Calculated properties

formula & space group & method & result \\
\hline
L12 Ni₃Mn (221) surface & Pm-3m, no. 221 & r2SCAN & surface energy 2.42 J/m² \\
cubic potassium tantalate & Pm-3m, no. 221 & MPB, on r2SCAN with the gap of HSE06 & least pitch of two waveguides at 633 nm 965 nm \\
Cu3VSe4 & P-43m & ensemble Monte Carlo (on r2SCAN's valleys corrected by HSE06) & drift velocity of electrons at 100 kV/cm 0.14 10⁷ cm/s \\
orthorhombic CdNa₂TeS & Ima2, no. 46 & HSE06 & calculated least direct gap 2.41 eV \\
triclinic V₄SnO₁₂ & P-1, no. 2 & r2SCAN & shear modulus 31 GPa; Young's modulus 76 GPa \\
hexagonal In₂Se₂S & P6₁, no. 169 & HSE06 & calculated band gap 2.11 eV \\
orthorhombic InScTe₃ & Cmc2₁, no. 36 & r2SCAN+rVV10 & bulk modulus 27 GPa \\
tetragonal Ag₂KAs₂ & I4/mmm, no. 139 & r2SCAN & magnetic moment 0.00 μB per atom \\